Calculated properties

K2TlPuF6 in P21/c; r²SCAN+U; energy above the convex hull: 66 meV/atom; ρ: 5.24 g/cm³
monoclinic Ge₂W₉O₂₇ in Cm, No. 8; HSE06; size of the largest magnetic moment inside any tungsten atomic sphere: 0.35 μB
tetragonal SbAs₂P in P4mm, No. 99, Mössbauer hyperfine parameters of 121Sb; r²SCAN; Sb isomer shift δ (vs. InSb): -3.61 mm/s; nuclear quadrupole coupling constant of antimony: 3.57 mm/s; Vzz(Sb): -8.14 ×10²¹ V/m²; (Vxx − Vyy)/Vzz at the Sb site: 0.00
triclinic C₂₀H₂₆CuN₄O₈ in P1̄, No. 2; r²SCAN+rVV10; N 2p electron count per atom (filled states): 3.1; occupied N 2p band centre relative to the VBM: -5.77 eV; H 1s electron count per atom (filled states): 0.6; occupied H 1s band centre relative to the VBM: -6.61 eV; Cu 3d electron count per atom (filled states): 9.3; occupied Cu 3d band centre relative to the VBM: -2.72 eV
monoclinic Hf₂Co₄Ga₃ in C2/m, No. 12; r²SCAN; single-crystal elastic constant C44: 64.7 GPa; single-crystal elastic constant C55: 47.9 GPa; single-crystal elastic constant C66: 78.1 GPa; single-crystal elastic constant C15: 14.0 GPa; single-crystal elastic constant C25: 11.8 GPa; single-crystal elastic constant C35: -9.3 GPa
triclinic Cu₃MgV₄O₁₄ in P1, No. 1; r²SCAN+U; energy above the convex hull: 3 meV/atom; ρ: 3.63 g/cm³
trigonal WMo₂Te₄Se₂ in P3m1, No. 156; r²SCAN+rVV10; DOS effective mass md* of the conduction band: 1.5 m₀; effective density of states in the conduction band at 300 K: 4.4e+19 cm^-3; splitting between the lowest and second-lowest conduction bands: 0.91 eV; effective hole mass: 0.82 m₀; m*_DOS,h: 1.5 m₀; Nv at 300 K: 4.7e+19 cm^-3
rhombohedral RbNa₂BiF₆ in R3, No. 146; r²SCAN + spin-orbit coupling; spin splitting ΔEVB: 2 meV; spin-splitting energy ΔE (CB): 29 meV; conduction-band spin-splitting coefficient α: 0.17 eV Å